Simulation summary

a collision-limit estimate on CCSD(T)//PBE0-D3(BJ) predicts that the gas-phase reaction ZnCpCl → ZnCl + Cp (remark: not checked against measurements) has an upper bound on log10(k∞/s⁻¹) at 200 °C of -15.8, an upper bound on log10(k∞/s⁻¹) at 300 °C of -9.7 and an upper bound on log10(k∞/s⁻¹) at 400 °C of -5.4.
a collision-limit estimate on r²SCAN-D4//PBE0-D3(BJ) gives the gas-phase reaction TeCl(OtBu) → TeCl + OtBu (remark: not checked against measurements; spin-orbit coupling is treated only roughly) an upper bound on log10(k∞/s⁻¹) at 200 °C of -5.1, an upper bound on log10(k∞/s⁻¹) at 300 °C of -1.0 and an upper bound on log10(k∞/s⁻¹) at 400 °C of 1.9.